DFT-r2SCAN gives orthorhombic CrCoP₂ in Pmc2₁ a net moment of 0.00 μB per atom.